Computed values

We ran DD-PBE0 on HSE06 geometries on a rhodium substitutional on silicon (RhSi) in 4H-SiC (4H polytype, charge 0, spin 1/2, on the hexagonal site of Si, about Cs symmetry, nucleus: Si with 4 C at 1.84 to 1.89 Å, 3.12 Å from the atom with the most spin, mean of 2 alike) (remark: the isotropic part lacks core polarization) and found that its isotropic ²⁹Si hyperfine coupling a is 10.1 MHz and its axial ²⁹Si hyperfine coupling b (A∥ = a + 2b) is -0.49 MHz.